Q: What does PBEsol on rescaled r2SCAN geometries give for the V_Ir–Ar complex in IrO2 in P4_2/mnm, no. 136 (Ar in 6-fold O coordination) (remark: not checked against measurements)?
A: The binding energy of interstitial Ar to the vacancy (positive if they attract, without zero-point energy) is 4.21 eV and the binding energy of interstitial Ar to the vacancy (positive if they attract, with zero-point energy from r2SCAN) is 4.22 eV.